Calculated properties

Q: What does DD-PBE0 on HSE06 geometries give for an O–H defect pair (O<sub>N</sub>–H<sub>i</sub>) in h-boron nitride (at the measured lattice, charge +1, spin 1/2, about Cs symmetry, nucleus: B with 1 H at 1.35 Å, 2 N at 1.45 Å and 1 O at 1.55 Å, 1.35 Å from the atom with the most spin)?
A: The isotropic ¹¹B hyperfine coupling constant is 1.05 MHz, the ¹¹B anisotropic hyperfine constant b (A∥ = a + 2b) is 12.8 MHz, the boron-11 quadrupole coupling constant (QCC) is -2.18 MHz and the integrated spin magnetization in the atom's Voronoi volume is 0.053 electrons.